DFT-r2SCAN run on ordered HgSe0.4Te0.6 in I-4m2, in the Cd5Se2Te3 lattice finished: average nearest-neighbor distance = 2.744 angstrom, mean distance between the mercury site and the 4 closest atoms = 2.768 angstrom
DFT-PBEsol run on BiCdMgLi2Sb in Pmm2 finished: B0 = 38 GPa
DFT-PBEsol run on powellite (MoCaO4) finished: lowest q = 0 optical phonon frequency ν_opt (minus sign if imaginary) = 104.6 cm⁻¹, average high-frequency dielectric constant = 4.079, mean long-wavelength refractive index = 2.020, extraordinary minus ordinary refractive index = 0.012; vs experiment: refractive index 1.974 (powellite, tetragonal, at 589 nm), size of the birefringence 0.011 (powellite, at 589 nm)
DFT-HSE06 run on Ga2PtRuTi2 in P-6m2 (remark: doubtful: it includes the strain energy of another functional's geometry) finished: formation energy per atom = -0.77 eV/atom
TASK run on Rb4SeSO6 in P3m1 (remark: doubtful) finished: directionally averaged hole effective mass (harmonic mean) = 7.143 m0
DFT-r2SCAN run on SrMg2H6 in P-31m, -2.25% biaxial strain in the (11-20) plane finished: calculated lowest direct band-gap energy E_dir = 3.408 eV
PBEsol+U run on TiZnF6 in R-3 finished: V/N = 13.6 Å³/atom
DFT-HSE06 run on Cu2PdCa in R3m finished: V/N = 19.2 Å³/atom
DFT-PBEsol run on AlPt2In in Pmm2 (remark: without LO-TO splitting) finished: ω_max(Γ) = 314 cm⁻¹
PBEsol+SOC run on ordered K0.5Na0.5InI0.5Br1.5 in Pm (remark: doubtful: it includes the strain energy of another functional's geometry) finished: excess enthalpy over a mechanical mixture of P2/m KNaIn2I4 and P2/m KNaIn2Br4 = 1.386 meV/atom
DFT-HSE06 run on BeCdSeTe in Pmm2, +1% biaxial strain in the (100) plane finished: calculated lowest direct band-gap energy E_dir = 1.671 eV, strain-induced change in total energy = 1.726 meV/atom, average in-plane stress (tensile positive) = 1.097 GPa
DFT-PBEsol run on ReAlGe in P4/nmm finished: isotropic shear modulus μ (Hill approximation) = 156.8 GPa, Hill Young's modulus EH = 374.6 GPa, elastic modulus C11 = 369.5 GPa, elastic modulus C12 = 128.9 GPa, elastic modulus C13 = 111.3 GPa
PET-OMat-S (machine-learned potential) run on Ti6N in P-31m finished: lowest q = 0 optical phonon frequency ν_opt (minus sign if imaginary) = 163.0 cm⁻¹
DFT-r2SCAN run on ordered Sc0.5In0.5N in P-4m2, -1.5% axial strain in the [001] direction finished: calculated bandgap energy = 1.66 eV
DFT-r2SCAN run on SnCu2BeSeS3 in P1, at a pressure of 20 GPa (remark: without LO-TO splitting) finished: ω_max(Γ) = 683 cm⁻¹
DFT-r2SCAN run on TiNi2Si2 in I4/mmm finished: lowest q = 0 optical phonon frequency ν_opt (minus sign if imaginary) = 168.2 cm⁻¹
DFT-HSE06 run on B2 AlPd in Pm-3m, +2.4% equibiaxial strain in (001) (remark: doubtful: the k-mesh, or the interpolation on it, may be too coarse) finished: lowest q = 0 optical phonon frequency ν_opt (minus sign if imaginary) = 212.8 cm⁻¹
DFT-PBEsol run on RhIn2 in Fm-3m finished: electron-phonon resistivity at 300 K = 7.5 uOhm cm
DFT-HSE06 run on Sn2AuCuSb2 in P-4m2 finished: excess enthalpy over a mechanical mixture of F-43m AuSnSb and F-43m CuSnSb = 11.51 meV/atom
WC run on ordered AuAlSe0.5S1.5 in P1 (remark: doubtful: it includes the strain energy of another functional's geometry) finished: excess enthalpy over a mechanical mixture of C2/c AuAlS2 and C2/c AuAlSe2 = 7.487 meV/atom
r2SCAN+D3(BJ) run on ordered Mg0.75Zn0.25O in Pmmm, -1.2% equibiaxial strain in (001) finished: calculated bandgap energy = 3.83 eV
DFT-PBEsol run on ordered RbNa0.5Li0.5Se in P-4m2 finished: static k value = 9.7
DFT-PBEsol run on AlGa2BAs4 in P3m1 (remark: without LO-TO splitting) finished: ω_max(Γ) = 599 cm⁻¹
HSE06+D3(BJ) run on ordered AuBr0.5I0.5 in P-421m finished: calculated lowest direct band-gap energy E_dir = 2.696 eV